Computed values

When hcp Ru (10-11)[1-210] symmetric tilt grain boundary containing Sb (solute coverage of one atom per 0.66 nm²) is calculated with r2SCAN meta-GGA (remark: not checked against measurements), the FS segregation energy with the solute in its most stable site on either fracture surface, substitutional site in bulk Ru as zero (negative = bound) is -3.35 eV.

We ran PBEsol on r2SCAN geometries on substitutional La on the Nb site in amorphous NbN (avg. over sites) (remark: not checked against measurements; a learned potential made the glass; some hops differ from the host atom's; sites were chosen for an easy hop of the host's atom) and found that its impurity–vacancy binding energy with a neighboring V_Nb (positive values mean attraction) is 1.09 eV.

We ran r2SCAN meta-GGA on a free-standing 1.1 nm thick (100) film of copper dialuminide (CuAl₂) (space group I4/mcm) (ordered hydrogen adsorption at 3.5 atoms/nm² on the upper face of a slab of 11 atomic planes, each side ending in Al initially 1.09 Å from the Al plane beneath) (remark: partly reconstructed from the ideal cut) and found that its z(H) − z(highest film atom) is 1.56 angstrom and its closest contact distance from adsorbed hydrogen to any aluminum atom is 1.59 angstrom.

We ran ωB97X-D3(BJ) on the reactant complex (RC) of the protolysis NiCl₂(g) + H₂O₂(g) → Ni(OOH)Cl(g) + HCl(g) (spin multiplicity 3) and found that its scissile Ni–Cl bond distance is 2.14 angstrom, its Mayer bond index of the Ni-Cl bond that the reaction cleaves is 0.93, its scissile H–O bond distance is 0.98 angstrom, its Mayer bond index of the H-O bond that the reaction cleaves is 0.93, its r(Ni–O) for the bond made in the reaction is 2.05 angstrom and its MBO of the Ni–O bond that forms in the reaction is 0.37.

We ran HSE06 hybrid DFT on a Si dangling bond (backed by two Si and one O) with added Br near the interface of SiO2 on Si0.75Ge0.25(001) strained to Si (at a depth of 0.8 Å in the Si₀.₇₅Ge₀.₂₅ from interface 2) (remark: one site in one model; the site was built around H, so may be tight; a lower structure may be missing; not checked against measurements) and found that its passivation reaction energy relative to Br₂ molecules, with the Fermi level at Si₀.₇₅Ge₀.₂₅ midgap (negative if exothermic) is -0.33 eV and its HBr-based passivation reaction energy with 1/2 H₂ by-product (negative if exothermic), Fermi energy at mid-gap of Si₀.₇₅Ge₀.₂₅ is 0.21 eV.

We ran r2SCAN meta-GGA on a Ga atom (bonded to 4 O; 3.36 Å from the defect) at interstitial H (charge -1; as a hydroxyl; nearest metals Ga at 2.4 Å, Ga at 2.6 Å, Ga at 3.0 Å, Ga at 3.4 Å and Ga at 3.4 Å) in amorphous form of Ga₂O₃ (remark: such values missed their lab check; a learned potential made the glass; metals trap two of the electrons; includes a lasting rearrangement of the glass) and found that its quadrupole interaction constant C_Q of the ⁷¹Ga nucleus is -10.6 MHz and its asymmetry η_Q of the quadrupole coupling tensor is 0.09.

When the vapor-phase conversion of RhF₆ and SiCl₄ into RhClF₅ and SiCl₃F by exchange of ligands is calculated with r2SCAN-D4//ωB97X-D3(BJ) (remark: not checked against measurements), the transition-state enthalpy at 298 K relative to the separated reactants, quartet path, step 1 of 2 is 22.3 kJ mol⁻¹.

We ran RPBE//r2SCAN+rVV10 on a neutral N atom on Si's site in H/Si(111) (1.15 nm² supercell) (remark: r2SCAN+rVV10 missed its lab check) and found that its segregation energy from the eighth atomic layer to the top atomic layer, with that site's H gone to the gas as ½ H₂ (negative if favourable) is -1.30 eV.

We ran r2SCAN+rVV10 on the reaction O-H* + AlMeCl2 → O-AlCl2* + CH4 (first ligand exchange) on α-Al₂O₃(0001) bearing 15.3 bridging OH per nm² (hydroxylated) (cell area 1.37 nm²) and found that its final-state Al–O bond length (new bond) is 1.77 angstrom.

When the W/o-Hf₀.₅Zr₀.₅O₂/W stack in short circuit ((001)-oriented Pca2_1 film, (110)-oriented metal) (8 cation planes thick, ordered alloy, bcc W strained to fit the film, abrupt single-domain model, polarization counted from cubic fluorite, with Zr in place of all the outermost cations at its top interface, polarized away from the top interface) is calculated with PBEsol on r2SCAN+rVV10 geometries (remark: not checked against measurements), the electric field across the film thickness (negative when opposing the polarisation) is 2.3 MV/cm.

We ran r2SCAN ΔSCF on r2SCAN+rVV10 geometries on an N atom (in C2H6N; bonded to 2 C, and to Al of the surface) of reacted W(NtBu)2(NMe2)2 (split into C10H24N3W (on Al and N) and C2H6N (on Al)) on bare (10-10) face of AlN (surface coverage 0.59 nm⁻²) (remark: not checked against measurements; other products may be lower) and found that its N 1s core-level shift relative to N bonded to 2 C and W in gas-phase W(NtBu)2(NMe2)2 is -0.88 eV, its initial-state part of the N 1s shift (relative to N bonded to 2 C and W in gaseous W(NtBu)2(NMe2)2) is -0.29 eV and its final-state (screening) part of the N 1s shift (relative to N bonded to 2 C and W in gaseous W(NtBu)2(NMe2)2) is -0.59 eV.

When a nearest-neighbor C_O–Mg_Hf pair in hafnium zirconate (HfZrO₄) (space group Pc) (polar orthorhombic phase, Hf and Zr in alternate (001) planes, charge -1, spin 1/2, on the O site with 2 Hf and 1 Zr at a mean 2.11 Å, about C1 symmetry, nucleus: Zr with 7 O at 2.02 to 2.28 Å and 1 C at 2.54 Å, 2.54 Å from the atom with the most spin) is calculated with HSE06 hybrid DFT (remark: the isotropic part lacks core polarization), the anisotropic component (A∥ − A_iso)/2 of the ⁹¹Zr hyperfine tensor is -1.42 MHz.